{"formula": "C", "sg": "No. 227", "case": "Li_i, neutral, 1 unpaired electron, 1e20 defects/cm³", "xc": "HSE06 (partly with r2SCAN force constants) + T-matrix and Boltzmann transport", "remark": "the same calculation in r2SCAN missed its lab check; leaves out scattering by the defect's spin or reorientation; from a small supercell, whose images affect the defect strongly", "thermal conductivity (lattice part, 200 K) [W/(m K)]": 2550, "thermal conductivity (lattice part, 400 K) [W/(m K)]": 795, "thermal conductivity (lattice part, 600 K) [W/(m K)]": 578}
{"formula": "wurtzite AlN", "case": "Cr_i, charge +3, 3 unpaired electrons, no free-carrier scattering, 1e20 defects/cm³, averaged over directions", "xc": "PBEsol (partly with r2SCAN force constants) + T-matrix and Boltzmann transport", "remark": "the same calculation in r2SCAN missed its lab check on dopants that give free carriers; the defect's scattering is probably a little low; leaves out scattering by the defect's spin or reorientation", "thermal conductivity (lattice part, 200 K) [W/(m K)]": 181, "thermal conductivity (lattice part, 400 K) [W/(m K)]": 98.5, "thermal conductivity (lattice part, 600 K) [W/(m K)]": 71.4}
{"formula": "alpha-Ga2O3", "case": "S_O, neutral, 1e20 defects/cm³, averaged over directions", "xc": "r2SCAN + T-matrix and Boltzmann transport", "remark": "this method missed its lab check", "thermal conductivity (lattice part, 200 K) [W/(m K)]": 23.5, "thermal conductivity (lattice part, 400 K) [W/(m K)]": 10.8, "thermal conductivity (lattice part, 600 K) [W/(m K)]": 7.18}